Simulation summary

- methylated amorphous SiO2 with 2.8 Si-CH3/nm² and 1.4 OH/nm² (model of SiOCH), NH3 adsorbed on a full inhibitor layer of acetic acid (bound by AcOH + OH* → C2H3O2* + H2O; 0.7 per nm²), 1.45 nm² supercell: HSE06-D3(BJ)//r2SCAN+rVV10 (remark: r2SCAN+rVV10 missed its lab check on layers' densities and losses; one patch of a glass that a learned potential made; the slab may have a lower form) E_ads of the molecule (negative = bound) -0.36 eV
- SiH2 adsorbed on hydroxylated monoclinic ZrO2(-111), with 4.5 bridging OH per nm², coverage 0.75 per nm², intact: ωB97M-V//r2SCAN+rVV10 (remark: not checked against measurements; a bond of the surface opens) electronic adsorption energy ΔE_ads, exothermic negative -2.52 eV
- clean TiN (100) facet, (2,4-dimethylpentadienyl)(ethylcyclopentadienyl)ruthenium adsorbed on a full inhibitor layer of bis(dimethylamino)dimethylsilane (bound by SiMe2(NMe2)2 → SiC4H12N* + C2H6N*; 1.1 per nm²), less one molecule per cell,, 1.78 nm² supercell: optB88-vdW//r2SCAN+rVV10 (remark: not checked against measurements; its electronic state is in doubt) E_ads of the molecule (negative = bound) -1.29 eV
- O vacancy in amorphous In–Ga–Zn–O with a cation ratio In:Ga:Zn of 2:1:2, number of atoms: 161, sample index: 4: r2SCAN + transition-state theory (remark: a learned potential made the glass; not checked against measurements; corrected for the glass's own relaxation) log₁₀ D_eff (cm² s⁻¹) at 100 °C, accounting for trapping in charge state 0, with the Fermi level at the conduction-band minimum -20.3, log₁₀ D_eff (cm² s⁻¹) at 200 °C, accounting for trapping in charge state 0, with the Fermi level at the conduction-band minimum -16.3, log₁₀ D_eff (cm² s⁻¹) at 300 °C, accounting for trapping in charge state 0, with the Fermi level at the conduction-band minimum -13.7, log₁₀ D_eff (cm² s⁻¹) at 400 °C, accounting for trapping in charge state 0, with the Fermi level at the conduction-band minimum -11.9
- near-interface Si dangling bond (back bonds: 2 N, 1 O) in Si4O5N2 on Si(001), 1.9 Å into the amorphous Si4O5N2 from interface 1, total charge 0, reaction: Si-H + NH3 → Si-NH2 + H2: DFT-r2SCAN (remark: one path at one site in one model; a route with other bond changes is lower; an end point may not be fully relaxed; more than one step, with one saddle converged; not checked against measurements) energy at the top of the reaction barrier, taking the isolated uncharged passivated site plus NH3 in vacuum as zero 2.18 eV
- 4H-SiC, Mn-for-Si substitution, 4H structure, k site of the Si sublattice, defect charge +1, 2 unpaired spins, 1E20 defects/cm3, scattering by free electrons and holes omitted, mean over crystal directions: HSE06 (partly with r2SCAN force constants) + T-matrix and Boltzmann transport (remark: the same calculation in r2SCAN missed its lab check on dopants that give free carriers; the defect's scattering is probably a little low; leaves out scattering by the defect's spin or reorientation; from a small supercell, whose images affect the defect strongly) reduction in lattice thermal conductivity at 300 K 48 %, additional thermal resistivity at 300 K 2.0 m K/kW
- bixbyite In2O3, As in an interstitial position, defect charge +3, concentration 1e20 cm⁻³, carrier-phonon scattering not included: r2SCAN + T-matrix and Boltzmann transport (remark: this method missed its lab check on dopants that give free carriers; the defect's scattering is probably a little low; rough, as an atom is too loosely held to be harmonic) lattice thermal conductivity at 300 K with a boundary scattering length of 20 nm 2.76 W/m-K, lattice thermal conductivity at 300 K with a boundary scattering length of 100 nm 3.49 W/m-K, lattice thermal conductivity at 300 K with a boundary scattering length of 1000 nm 4.15 W/m-K
- isolated Ca⁰–Au⁰ atom pair, lowest-energy electronic state found: scalar-relativistic r2SCAN E(next) − E(lowest) for the electron configurations found at R = 1.2 Å 0.94 eV, E(next) − E(lowest) for the electron configurations found at R = 1.3 Å 0.65 eV, E(next) − E(lowest) for the electron configurations found at R = 1.4 Å 0.35 eV, E(next) − E(lowest) for the electron configurations found at R = 1.5 Å 0.07 eV, E(next) − E(lowest) for the electron configurations found at R = 1.6 Å 0.19 eV, E(next) − E(lowest) for the electron configurations found at R = 1.8 Å 0.63 eV